Q: What does r2SCAN+rVV10 give for the etch step (*Ge)2(*GeH)SiH + H2O2(g) → (*Ge)2SiH(OH) + *GeH(OH) (H2O2 breaking the Si-Ge dimer bond; Ge in place of three of the site's Si neighbours) on mono-H-terminated Si(100)-(2×1) (one H bonded to each dimer atom) (1.18 nm² surface cell)?
A: The zero-point correction to the reaction energy (from the separated reactants to the product) is 0.06 eV.

Q: What does r2SCAN+rVV10 give for the reaction O-H* + O-ZrCl3* → (O)2ZrCl2* + HCl (later ligand exchange; following O-H* + ZrCl4 → O-ZrCl3* + HCl; the grafted Zr is bonded to one O and one OH of the surface) on OH-covered a-SiO2 with 4.1 OH nm⁻² (1.45 nm² surface cell) (remark: one patch of a glass that a learned potential made)?
A: The zero-point correction to the reaction energy (to the separated products) is -0.17 eV.

Q: What does r2SCAN+rVV10 give for the etch step O3(g) → O (on 3 Ru) + O2 (on 3 Ru) (O3 breaking its O-O bond) on bare Ru(0001) (1.01 nm² cell)?
A: The zero-point correction to the reaction energy (from the separated reactants to the product) is 0.05 eV.

Q: What does r2SCAN+rVV10 give for the reaction SiH4(g) → SiH3* + H* (dissociative adsorption) at neighbouring atoms of two dimers in one row (bare Ge and bare Ge) on clean Si(001)-2×1 (2.36 nm² cell) (remark: a state with two lone dangling bonds may have a lower, spin-polarized form)?
A: The zero-point correction to the reaction energy (from the separated reactants to the product) is 0.04 eV.

Task: estimate the r2SCAN+rVV10 result for the reaction H2O(g) → OH* + H* (dissociative adsorption) at two neighbouring atoms of a step's edge (bare Si and bare Si) on otherwise H-covered 4H-SiC(000-1) with bilayer steps (2.62 nm² cell) (remark: a structure isn't fully relaxed; its electronic state is in doubt).
Answer: zero-point correction to the reaction energy (from the separated reactants to the product) 0.07 eV

Q: What does r2SCAN+rVV10 give for the etch step F2(g) → F (on 1 Al) + F (on 1 N) (F2 breaking its F-F bond) on clean (10-10) facet of AlN (0.93 nm² surface cell)?
A: The zero-point correction to the reaction energy (from the separated reactants to the product) is 0.04 eV.

Task: estimate the r2SCAN+rVV10 result for the reaction SiH3* → SiH2* + H* (decomposition of an adsorbed fragment; the group's H moves to a surface Ge atom that is bonded to its site, and its Si atom bonds to a surface Ge atom that is bonded to its site) at neighbouring atoms of two dimers in one row (Ge-SiH3 and Ge-H) on otherwise unpassivated Ge(001)-(2×1) (2.56 nm² surface cell) (remark: a state with two lone dangling bonds may have a lower, spin-polarized form).
Answer: zero-point correction to the reaction energy -0.01 eV